DFT results

MoCr2Ni9 (space group P4/mmm) | r2SCAN+SOC | magnetic anisotropy constant: 0.36 MJ/m³ | magnetic anisotropy energy: 0.15 meV per magnetic atom | magnetic anisotropy field: 1.7 T | magnetic hardness parameter: 1.24 | bound on the energy product: 59 kJ/m³
hexagonal PtSn | r2SCAN | daylight through a 10 nm film: 29 %
Ag2 Ca3 Ir1 (space group Cmmm, No. 65), iridium-193 Mössbauer spectra | r2SCAN | quadrupole splitting (Ir): 0.29 mm/s
FeSn2(CN)6 (space group P-3), holes | HSE06+SOC | Seebeck coefficient at 600 K (doping 1e+18 per cm³): 783 μV/K | Seebeck coefficient at 600 K (doping 1e+19 per cm³): 585 μV/K | Seebeck coefficient at 600 K (doping 1e+20 per cm³): 388 μV/K | Seebeck coefficient at 600 K (doping 1e+21 per cm³): 200 μV/K
MgHfPt (space group Pnma) | r2SCAN | field gradient Vzz (Hf): 6.59 ×10²¹ V/m² | field gradient's asymmetry (Hf): 0.13
Ba5 In4 S7 Te4 (space group Imm2, No. 44) | HSE06+SOC | undoped conductivity over relaxation time (900 K): 1.8e-05 ×10¹⁸ per Ω m s
SrLaZn (space group I4mm) | r2SCAN | cohesive energy: 2.55 eV/atom | states at Fermi level: 0.73 per eV per atom | unenhanced Sommerfeld coefficient: 5.13 mJ/(mol K²) | density: 4.71 g/cm³
Pt2 Sn3 Y3 (space group Cmcm, No. 63) | r2SCAN | field gradient Vzz (Pt): 12.6 ×10²¹ V/m² | field gradient's asymmetry (Pt): 0.60
Cu1 Mn1 Se4 Zn2 (space group I-42m, No. 121) | r2SCAN+SOC | orbital moments (spins along c, Mn): 0.019 μB | orbital moments (spins along c, Se): 0.009 μB | orbital moments (spins along a, Mn): 0.019 μB | orbital moments (spins along a, Se): 0.009 μB
BaYCuTe2Se (space group Cmcm), Zr on Y's site | HSE06 (remark: further charges may be stable) | transition level above valence band (+1/0): 0.94 eV | transition level below conduction band (+1/0): 0.33 eV
Cr1 Mn1 Ti1 V1 (space group P4mm, No. 99) | r2SCAN+SOC | orbital moments (spins along a, Cr): -0.010 μB | orbital moments (spins along a, Mn): 0.009 μB
MgIr2In4 (space group R-3m) | r2SCAN | quadrupole coupling size (Ir): 42.3 MHz | highest NQR line (Ir): 21.2 MHz
rock salt LiH | LAK | isotropic shear modulus: 43.0 GPa | isotropic Young's modulus: 91.3 GPa | isotropic Poisson's ratio: 0.0607 | elastic constant C11: 77.0 GPa | elastic constant C12: 13.5 GPa | elastic constant C13: 13.5 GPa; vs experiment: shear modulus 35.9 GPa (polycrystal, 298 K, 6Li isotope, ultrasound), Young's modulus 79.3 GPa (polycrystal, 298 K, 7Li isotope, Voigt average of single-crystal constants, ultrasound), Poisson's ratio 0.08 (polycrystal, 298 K, 7Li isotope, ultrasound), C11 66.33 GPa (single crystal, 298 K, natural Li isotopes, adiabatic), C12 15.4 GPa (single crystal, 298 K, 7Li isotope, adiabatic)
P21/m NbSe3(001) on R3m InSe(0001) | r2SCAN+rVV10 with HSE06 band edges (remark: this method failed a lab check: a barrier's change between two metals on one substrate) | electron barrier: 0.73 eV | hole barrier: 0.40 eV
trirutile ZnTa2O6, W_{Ta}, in the growth that favours it most | r2SCAN with HSE06 band edges | formation energy with Fermi level in mid gap: -0.52 eV
Au1 Cu2 Rb1 S2 (space group C2/m, No. 12) | r2SCAN+rVV10 | field gradient Vzz (Au): -44.2 ×10²¹ V/m² | field gradient's asymmetry (Au): 0.07 | quadrupole coupling size (Au): 585 MHz | highest NQR line (Au): 293 MHz